## thermal atomic layer deposition of Mo3Si from MoF5, followed by SiHCl3 and then H2, on the Si-terminated Mo3Si(110) surface, doses: 10 Pa for 2 s then 100 Pa for 10 s then 100 Pa for 10 s, with 5 s purges
a mean-field microkinetic model on RPBE//rev-vdW-DF2 (worse than guessing on published processes) results
remark: this model missed its lab check; growth from the precursor alone may be false; some by-products' volatility is assumed; saturation is unsure, as dense layers rebuild the surface; etching; that may be false, as this functional puts deposition too far uphill; etching may be this functional's error
net Mo growth per cycle (300 °C): -0.44 atoms/nm²
net Si growth per cycle (300 °C): -0.15 atoms/nm²

## ZrO2 in the amorphous state, reaction Zr-O + NH3 → Zr-NH2 + H-O of one molecule with one Zr-O bond, at one 2.03 Å bond picked for a low transition state, with the attacked Zr bonded to 7 O, and the leaving O to 3 Zr at angles of 106° and 110° to the bond, with the molecule beside it, before it reacts
r2SCAN+rVV10 results
remark: a learned potential made the glass; other bonds change too
Bader charge of the attacked Zr: 2.64 e
Bader charge of the leaving O: -1.29 e
Bader charge of the molecule's N: -1.40 e
Bader charge of the transferred H: 0.47 e

## isolated neutral Pb–Bi diatomic system, lowest electronic state found, relative to the separate atoms
scalar-relativistic ωB97M-V results
remark: not checked against measurements; lacks spin-orbit coupling, which matters here
interaction energy (2 Å apart): 4.727 eV
interaction energy (2.2 Å apart): 0.616 eV
interaction energy (2.4 Å apart): -1.012 eV
interaction energy (2.6 Å apart): -1.764 eV

## amorphous 2:2:1 indium-gallium-zinc oxide, In atom (neighbours O at 2.08, 2.18, 2.19 and 2.22 Å; H at 1.76 Å; nearest metal In at 3.30 Å; 1.76 Å from the defect) at interstitial H (charge -1; as H on metal; nearest metals In at 1.8 Å, In at 2.0 Å, Ga at 2.8 Å, In at 3.1 Å and Zn at 3.2 Å)
LAK on r2SCAN geometries results
remark: such values missed their lab check, which had only other elements; a learned potential made the glass; usually not the lowest form at this charge; the sign means little, as η is near 1
quadrupole coupling C_Q of ¹¹⁵In: 355 MHz
field-gradient asymmetry η: 0.94

## manganese on the Co sublattice at the Σ11 (113)[1-10] symmetric tilt grain boundary in fluorite CoSi2, 2.13 solute atoms per nm²
DFT-LDA results
remark: the functionals differ on the solute's moment
magnetic moment of the Mn solute: 0.61 μB

## gas-phase dissociative electron attachment e⁻ + SiH(OMe)3 → SiH(OMe)2 + OCH3⁻
B2GP-PLYP-D3(BJ)//ωB97X-D3(BJ) results
remark: not checked against measurements
thermochemical threshold energy at 0 K: 3.69 eV

## wurtzite Al0.75Sc0.25N alloyed with Ca and Si at 4.17% and 4.17% of the cation sites, respectively, stress-free, one quasi-random Al32Sc12Si2Ca2N48 cell
DFT-LDA results
static permittivity perpendicular to c (at fixed strain): 9.71
static permittivity along c (at fixed strain): 13.03

## the first transition state in the aqueous cleavage of the Si-N bond of Si(NH2)2(OH)-NHSiH3 (a cluster model of silicon nitride) by HF with H3PO4, 3 further explicit waters, etchant at 1 mol/L, its parts already together, associative path; at this point: Si-F forms
ωB97M-V/SMD//B3LYP-D4 results
remark: the vibrations don't confirm a saddle
Si-N Wiberg bond order (bond to the leaving group): 0.88
intrinsic atomic orbital charge on the central Si: 1.88 e
intrinsic atomic orbital charge on the leaving N: -1.19 e

## RuO4 adsorbate on the (010) face of fluorinated β-Ga2O3, 2.9 terminal F/nm² and 8.7 bridging F/nm², coverage 0.73 per nm², intact
RPBE-D3//r2SCAN+rVV10 results
remark: not checked against measurements; the surface is metastable, as it has a lower form
adsorption energy (negative if bound): -0.69 eV

## a free-standing (110) film of 10 cation layers cut from anatase (I41/amd) TiO2, bare
r2SCAN+rVV10 results
remark: the same calculation in HSE06 missed its lab check; the k-mesh can miss a band edge
ionisation energy (from the bulk band edge, mean of both faces): 7.27 eV

## aqueous-phase Si–H bond breaking induced by OH⁻ in the Si(SiH3)(SnH3)(OH)–H cluster representing SiGeSn, 3 further explicit waters, etchant at 1 mol/L, associative path
ωB97M-V/SMD//B3LYP-D4 results
remark: this method missed its lab check; the change with temperature is unreliable
Gibbs energy barrier at 80 °C (largest rise from the reactants or any minimum reached first): 57.0 kJ/mol
log10 of the Eyring rate per bond in s⁻¹ (80 °C, 1 mol/L of etchant): 4.4

## wurtzite AlN with Mg on 8.33% of the cation sites and Zr on 8.33% of the cation sites, (0001) film at +2% biaxial strain, one quasi-random Al40Mg4Zr4N48 cell
DFT-LDA results
remark: not checked against measurements
static permittivity perpendicular to c (at fixed strain): 9.26
static permittivity along c (at fixed strain): 12.63

## IGZO (InGaZnO4) in P2/m, V_{O}–V_{Ga}, with its cations ordered, on the O site with 2 Ga + 2 Zn neighbours at a mean 2.03 Å, net spin 1 μB at charge +2 and 2 μB at charge +1, in a metastable form at charge +1
DD-r2SCAN results
remark: one charge is never the lowest (negative U); such barriers missed their lab check, and real ones can be far lower
classical capture barrier from the configuration-coordinate curves (hole capture at charge +1): 0.86 eV

## (0001)-cut slab of B4 (wurtzite, P63mc) ZnO with 6 cationic layers and vacuum on both sides, 2×2 cell, with 2 × (Cl⁻ added on the positive face and H⁺ added on the negative face) per 36 Å² cell
r2SCAN+rVV10 results
remark: not checked against measurements
mean bond length in cation layer 1 (counted from the polarization's positive face): 2.130 Å
mean bond length in cation layer 2 (counted from the polarization's positive face): 1.974 Å
mean bond length in cation layer 3 (counted from the polarization's positive face): 1.972 Å
mean bond length in cation layer 4 (counted from the polarization's positive face): 1.971 Å
mean bond length in cation layer 5 (counted from the polarization's positive face): 1.972 Å
mean bond length in cation layer 6 (counted from the polarization's positive face): 1.956 Å

## wurtzite aluminum nitride, V_{Al}–Mg_{Al}, in the lowest form on its migration path
GGA-PBEsol results
remark: the pair may not be bound; a rival form or path lies close; not checked against measurements
relaxation volume (charge -4, Fermi level at the valence band top): 12.6 Å³
relaxation volume (charge -4, Fermi level at the conduction band bottom): -13.8 Å³

## Sb_Al in Al3Ta(110) (Al termination, depth 1.1 Å), Sb relaxes off the site
rev-vdW-DF2 results
remark: this method missed its lab check on pure metals
substitution energy (Sb taken from gaseous SbH3 minus 3/2 H2, Al returned to solid Al): -0.61 eV
segregation energy (from the like site 4.0 Å deep, negative if this site is favored): -1.04 eV